Computed values

Crystal & Case & Theory & Δz of P from the topmost clean-surface atoms (positive outward) [Å] & P–Si nearest-neighbour distance [Å] & P–Ti nearest-neighbour distance [Å] & net charge on phosphorus (Bader partitioning) [e] \\
\hline
atomic P adsorbate on the TiSi (210) facet terminated by both Si and Ti & axes b < c < a, 1.0 P atoms/nm², most stable site & rev-vdW-DF2 & 1.20 & 2.30 & 2.40 & -0.93 \\